Simulation summary

Within WC, hexagonal InNi5 (No. 189) (remark: doubtful: it includes the strain energy of another functional's geometry) is found to have a heat of formation of -0.02 eV per atom. Within DFT (LDA), monoclinic C4H7N3Se2 (No. 14) (remark: doubtful: the cells may differ in a second way, such as a distortion that only some of them made, so their differences needn't come from the stated change) is found to have a hole eff. mass (directional harmonic avg.) of 1.055 m_e. Within DFT-r2SCAN, orthorhombic Pt3Cu3Ga2 (No. 47) is found to have a volume of 13.6 Å³/atom. rhombohedral Co4PtPd3 (No. 160) was studied in MACE-MPA-0 (machine-learned potential), where its volume equals 13.5 Å³/atom. cubic Cr4AgHgSe8 (No. 216) (parallel (FM) spin order) was studied in WC, where its net magnetization equals 0.80 μB per atom. tetragonal CSe2 (No. 136) (at p = 1 GPa) was studied in r²SCAN+D3(BJ) (remark: doubtful), where its hole eff. mass (directional harmonic avg.) equals 0.720 m_e. rhombohedral VSe2 (No. 160) was studied in r²SCAN+D3(BJ), where its net magnetization equals 0.33 μB per atom. Within OFR2, MnNi7 (Fm-3m) (at 4 GPa) is found to have a density of electronic states g(E) within roughly 0.2 eV on either side of the Fermi level of 1.035 states/eV per atom, a spin polarisation of the electronic states near the Fermi level of -60.44 % and a max. atomic spin moment ms of 3.316 μ_B. SeOH2 (Pca21) (at 3 GPa) was studied in HSE06+D3, where its longest Se–X distance (X = first-shell neighbor) equals 1.481 angstrom and its ΔV/V0 equals -18.23 %. Within DFT-PBEsol, monoclinic MnFeCo3PtNi2 (No. 10) is found to have a density of electronic states g(E) within roughly 0.2 eV on either side of the Fermi level of 1.132 states/eV per atom, a spin polarisation of the electronic states near the Fermi level of -14.04 % and a max. atomic spin moment ms of 2.932 μ_B. Within DFT (LDA), cubic BeTiIrAl (No. 216) is found to have a lowest zone-center optical phonon frequency (negative if imaginary) of 202.6 cm^-1. cubic BaZrF6 (No. 225) ((110) plane strained biaxially by -2.25%) was studied in DFT-PBEsol, where its median photon energy hν for optical transitions equals 11.68 eV, its strain-induced change in total energy equals 6.357 meV per atom and its average in-plane stress (tensile positive) equals -1.721 GPa. trigonal VW2Se6 (No. 162) was studied in DFT-r2SCAN (remark: doubtful: it includes the strain energy of another functional's geometry), where its heat of formation equals -0.49 eV per atom. rhombohedral Cr3W3Ge2 (No. 155) was studied in DFT-HSE06, where its density of electronic states g(E) within roughly 0.2 eV on either side of the Fermi level equals 0.461 states/eV per atom. tetragonal Rb2CuCl3 (No. 139) was studied in DFT-HSE06, where its electron effective mass equals 0.45 m_e. tetragonal AuAlGeSe4 (No. 82) was studied in DFT (LDA), where its calculated min. direct gap equals 0.788 eV.